{"compound": "gas-phase reaction PtCl2(CO)2 + H2O2 → Pt(OOH)Cl(CO)2 + HCl", "method": "ωB97X-D3(BJ)", "new Pt–O bond length in the first product [Å]": 1.96, "Mayer bond order (MBO) of the newly formed Pt–O bond in the first product": 0.76, "q_Pt (Hirshfeld, product 1) [e]": 0.36, "length of the newly formed H–Cl bond in the second product [Å]": 1.28, "Mayer bond order of the second product's new hydrogen–chlorine bond": 0.99}